[r2SCAN+rVV10] clean Mo(110) surface, reaction [C5H4N]* + MoF6 → F* + [C5H4N]MoF5* at a full inhibitor layer of pyridine (bound by pyridine → C5H4N* + ½ H2; 4.6 per nm²), A = 1.54 nm² per cell (remark: not checked against measurements; from a constrained structure, not a true saddle; the adsorbed precursor is ionized, so this holds only at about one per cell): activation barrier (from the adsorbed state) = 1.49 eV
[r2SCAN+rVV10] bare Ru(0001), tetrakis(dimethylamido)hafnium adsorbed on a full inhibitor layer of 1-octanethiol (bound by OctSH → C8H17S* + ½ H2; 5.7 per nm²), less one molecule per cell,, 1.57 nm² cell (remark: not checked against measurements; the reference layer relaxed to a lower form): molecular adsorption energy (negative if bound) = -0.62 eV
[transition-state theory on optB88-vdW//r2SCAN+rVV10] clean W(110) surface, tricarbonyl(trimethylenemethane)ruthenium adsorbed on a full inhibitor layer of aniline (bound by aniline → C6H6N* + ½ H2; 2.7 per nm²), less one molecule per cell,, 1.48 nm² periodic slab, gas held at 10 Pa (remark: not checked against measurements; with estimated vibrations): log10 of the equilibrium fractional coverage by the intact molecule, ignoring reactions (250 °C) = 0.0
[transition-state theory on r2SCAN+rVV10] amorphous HfO2 with 6.7 OH per nm², reaction Hf(NMe2)4 → HfC8H24N4(H)* (in which the surface's O-H bond parts, with what it took from the surface in brackets; Hf(NMe2)4 = tetrakis(dimethylamido)hafnium) at a full inhibitor layer of phenylphosphonic acid (bound by PhPO3H2 + OH* → PC6H5O3* + H* + H2O; 3.3 per nm²), 1.19 nm² cell, gas at 10 Pa (remark: not checked against measurements; one patch of a glass that a learned potential made; with estimated vibrations): log10 of the prefactor of the reaction from the adsorbed state in s⁻¹ (250 °C) = 9.9, log10 of the rate constant of the reaction from the adsorbed state in s⁻¹ (250 °C) = -1.7
[HSE06-D3(BJ)//r2SCAN+rVV10] amorphous MoO3, OH coverage 4.1 nm⁻² (native MoOx model), reaction [C2H5O]* + MoO2Cl2 → Cl* + [C2H5O]MoO2Cl at a full inhibitor layer of ethanol (bound by EtOH + OH* → C2H5O* + H2O; 3.4 per nm²), less one molecule per cell,, A = 1.46 nm² per cell (remark: not checked against measurements; in the adsorbed product the ligand only bridges to the surface; one patch of a glass that a learned potential made): reaction energy (from the separated reactants to the adsorbed products) = -0.70 eV
[HSE06-D3(BJ)//r2SCAN+rVV10] Si(100)-(2×1) with two H per dimer, one on each dimer atom, reaction Si-H* + MoO2(acac)2 → Si-(MoO2(acac)2·H)* (MoO2(acac)2 = bis(acetylacetonato)dioxomolybdenum), A = 2.36 nm² per cell (remark: r2SCAN+rVV10 missed its lab check on barriers; a spin crossing wasn't calculated; the path was followed in a higher electronic state): activation barrier (from the adsorbed state) = 1.14 eV, transition-state energy (relative to the separated reactants) = 0.12 eV
[transition-state theory on rev-vdW-DF2//r2SCAN+rVV10] clean Cu(111) surface, reaction Ta(NtBu)(NMe2)3 → Ta(NtBu)(NMe2)2* + NMe2* (Ta(NtBu)(NMe2)3 = (tert-butylimido)tris(dimethylamido)tantalum) at a full inhibitor layer of aniline (bound by aniline → C6H6N* + ½ H2; 5.4 per nm²), less one molecule per cell,, 1.48 nm² periodic slab, gas held at 10 Pa (remark: not checked against measurements; a surface atom is drawn up, over an unknown barrier; from a constrained structure, not a true saddle; the inhibitors move aside, over an unknown barrier; with estimated vibrations): log10 of the rate constant of the reaction from the adsorbed state in s⁻¹ (250 °C) = -17.9
[rev-vdW-DF2//r2SCAN+rVV10] H/4H-SiC(0001) (one H on every first-layer Si), reaction Si-H* + Hf(MeCp)2Me(OMe) → Si-Hf(MeCp)2(OMe)* + CH4 (Hf(MeCp)2Me(OMe) = methoxo(methyl)bis(methylcyclopentadienyl)hafnium), A = 0.98 nm² per cell (remark: r2SCAN+rVV10 missed its lab check on barriers; a lower path may exist; on the hexagonally stacked one of this polytype's two terraces): activation barrier (from the adsorbed state) = 2.18 eV, transition-state energy (relative to the separated reactants) = 1.59 eV